First-principles data

Within DFT-PBEsol, a neutral As-site vacancy (site 4 of 5) in monoclinic In2Al3As5 (No. 8) (30-atom cell, from the pure elements) (remark: doubtful) is found to have a formation energy of 1.86 eV.